DFT (r2SCAN) predicts that Y2Ni2Al (Immm) has a field gradient Vzz (Y) of 4.58 ×10²¹ V/m², a field gradient's asymmetry (Y) of 0.50, a field gradient Vzz (Ni) of 4.80 ×10²¹ V/m², a field gradient's asymmetry (Ni) of 0.04, a quadrupole coupling size (Ni) of 18.8 MHz and a highest NQR line (Ni) of 9.39 MHz.
DFT (r2SCAN) gives Sc2IrPt3Ge4 (P-4m2) a field gradient Vzz (Sc) of 1.31 ×10²¹ V/m², a field gradient's asymmetry (Sc) of 0.20, a quadrupole coupling size (Sc) of 6.99 MHz and a highest NQR line (Sc) of 1.49 MHz.
r2SCAN+rVV10 predicts that FrV5Te8 (C2/m) has a field gradient Vzz (Fr) of 18.8 ×10²¹ V/m² and a field gradient's asymmetry (Fr) of 0.37.
DFT (r2SCAN) gives Tl2Ag2MnO6 (C2/m) a field gradient Vzz (Tl) of 21.8 ×10²¹ V/m², a field gradient's asymmetry (Tl) of 0.41, a field gradient Vzz (Ag) of -18.6 ×10²¹ V/m², a field gradient's asymmetry (Ag) of 0.16, a field gradient Vzz (Mn) of -3.03 ×10²¹ V/m² and a field gradient's asymmetry (Mn) of 0.23.
r2SCAN+U gives CaLaMo2O8 (I-4) a field gradient Vzz (Ca) of -1.64 ×10²¹ V/m², a field gradient's asymmetry (Ca) of 0.00, a quadrupole coupling size (Ca) of 1.61 MHz, a highest NQR line (Ca) of 0.346 MHz, a field gradient Vzz (La) of 3.78 ×10²¹ V/m² and a field gradient's asymmetry (La) of 0.00.
DFT (r2SCAN) gives CaRuRhB2 (I-4m2) a field gradient Vzz (Ca) of -4.19 ×10²¹ V/m², a field gradient's asymmetry (Ca) of 0.00, a quadrupole coupling size (Ca) of 4.14 MHz, a highest NQR line (Ca) of 0.886 MHz, a field gradient Vzz (Ru) of 12.7 ×10²¹ V/m² and a field gradient's asymmetry (Ru) of 0.00.
DFT (r2SCAN) gives SmPtSn (Pnma) a field gradient Vzz (Sn) of 10.1 ×10²¹ V/m² and a field gradient's asymmetry (Sn) of 0.08.
DFT (r2SCAN) predicts that FePd2Se2 (Ibam) has a field gradient Vzz (Fe) of -5.29 ×10²¹ V/m², a field gradient's asymmetry (Fe) of 0.70, a field gradient Vzz (Se) of -6.93 ×10²¹ V/m² and a field gradient's asymmetry (Se) of 0.33.
DFT (r2SCAN) gives Nb6PtAg (Pm-3) a field gradient Vzz (Nb) of 8.25 ×10²¹ V/m², a field gradient's asymmetry (Nb) of 0.45, a quadrupole coupling size (Nb) of 63.8 MHz, a highest NQR line (Nb) of 10.5 MHz, a field gradient Vzz (Pt) of 0.00 ×10²¹ V/m² and a field gradient Vzz (Ag) of 0.00 ×10²¹ V/m².
DFT (r2SCAN) gives CaY2Au4In (R-3m) a field gradient Vzz (In) of 2.71 ×10²¹ V/m², a field gradient's asymmetry (In) of 0.00, a quadrupole coupling size (In) of 50.5 MHz and a highest NQR line (In) of 8.42 MHz.
r2SCAN+U predicts that CrSnTaO6 (P-31c) has a field gradient Vzz (Cr) of 0.40 ×10²¹ V/m², a field gradient's asymmetry (Cr) of 0.03, a quadrupole coupling size (Cr) of 1.46 MHz, a highest NQR line (Cr) of 0.729 MHz, a field gradient Vzz (Sn) of 4.80 ×10²¹ V/m² and a field gradient's asymmetry (Sn) of 0.00.
r2SCAN+U gives TlAgPuCl6 (P-31c) a field gradient Vzz (Tl) of -3.26 ×10²¹ V/m², a field gradient's asymmetry (Tl) of 0.25, a field gradient Vzz (Ag) of 1.16 ×10²¹ V/m², a field gradient's asymmetry (Ag) of 0.14, a field gradient Vzz (Cl) of -5.80 ×10²¹ V/m² and a field gradient's asymmetry (Cl) of 0.79.
DFT (r2SCAN) predicts that SrCoPdAl5 (Imm2) has a field gradient Vzz (Sr) of 6.42 ×10²¹ V/m², a field gradient's asymmetry (Sr) of 0.16, a quadrupole coupling size (Sr) of 47.3 MHz, a highest NQR line (Sr) of 7.87 MHz, a field gradient Vzz (Co) of -1.12 ×10²¹ V/m² and a field gradient's asymmetry (Co) of 0.74.
DFT (r2SCAN) gives Ti2AgAl3 (R-3m) a field gradient Vzz (Al) of 0.47 ×10²¹ V/m², a field gradient's asymmetry (Al) of 0.64, a quadrupole coupling size (Al) of 1.65 MHz and a highest NQR line (Al) of 0.465 MHz.
DFT (r2SCAN) gives PdCu2Zn (I-4m2) a field gradient Vzz (Pd) of 2.34 ×10²¹ V/m², a field gradient's asymmetry (Pd) of 0.00, a quadrupole coupling size (Pd) of 37.3 MHz, a highest NQR line (Pd) of 11.2 MHz, a field gradient Vzz (Zn) of -1.65 ×10²¹ V/m² and a field gradient's asymmetry (Zn) of 0.00.
DFT (r2SCAN) gives Ba2Mg6ZnIn (R-3m) a field gradient Vzz (In) of -0.74 ×10²¹ V/m², a field gradient's asymmetry (In) of 0.00, a quadrupole coupling size (In) of 13.9 MHz and a highest NQR line (In) of 2.31 MHz.
DFT (r2SCAN) gives LaCoRhAs2 (P4/nmm) a field gradient Vzz (La) of -1.93 ×10²¹ V/m², a field gradient's asymmetry (La) of 0.00, a quadrupole coupling size (La) of 9.63 MHz, a highest NQR line (La) of 2.06 MHz, a field gradient Vzz (Co) of -3.83 ×10²¹ V/m² and a field gradient's asymmetry (Co) of 0.00.
r2SCAN+rVV10 predicts that TlLaZnTe3 (Cmcm) has a field gradient Vzz (Zn) of -2.68 ×10²¹ V/m², a field gradient's asymmetry (Zn) of 0.43, a quadrupole coupling size (Zn) of 7.90 MHz and a highest NQR line (Zn) of 2.29 MHz.
DFT (r2SCAN) predicts that Ti4Al3 (P6/mmm) has a field gradient Vzz (Al) of -1.32 ×10²¹ V/m², a field gradient's asymmetry (Al) of 0.47, a quadrupole coupling size (Al) of 4.67 MHz and a highest NQR line (Al) of 1.35 MHz.
r2SCAN+U predicts that Cs4NpO5 (I4) has a field gradient Vzz (Cs) of 12.4 ×10²¹ V/m², a field gradient's asymmetry (Cs) of 0.93, a quadrupole coupling size (Cs) of 1.02 MHz and a highest NQR line (Cs) of 0.199 MHz.
r2SCAN+rVV10 predicts that KAgTeBr6 (P312) has a field gradient Vzz (K) of -0.21 ×10²¹ V/m², a field gradient's asymmetry (K) of 0.02, a quadrupole coupling size (K) of 0.300 MHz, a highest NQR line (K) of 0.150 MHz, a field gradient Vzz (Ag) of 0.94 ×10²¹ V/m² and a field gradient's asymmetry (Ag) of 0.01.
DFT (r2SCAN) predicts that Nb6RuPt (Pm-3) has a field gradient Vzz (Nb) of 9.38 ×10²¹ V/m², a field gradient's asymmetry (Nb) of 0.36, a quadrupole coupling size (Nb) of 72.6 MHz, a highest NQR line (Nb) of 12.0 MHz, a field gradient Vzz (Ru) of 0.00 ×10²¹ V/m² and a field gradient Vzz (Pt) of 0.00 ×10²¹ V/m².
DFT (r2SCAN) predicts that La2Ni4GaSn3 (P-4m2) has a field gradient Vzz (La) of 3.56 ×10²¹ V/m², a field gradient's asymmetry (La) of 0.21, a quadrupole coupling size (La) of 17.7 MHz, a highest NQR line (La) of 3.78 MHz, a field gradient Vzz (Ga) of -3.90 ×10²¹ V/m² and a field gradient's asymmetry (Ga) of 0.00.
DFT (r2SCAN) predicts that La3MgCo8 (R3m) has a field gradient Vzz (Mg) of -0.08 ×10²¹ V/m², a field gradient's asymmetry (Mg) of 0.00, a quadrupole coupling size (Mg) of 0.407 MHz and a highest NQR line (Mg) of 0.122 MHz.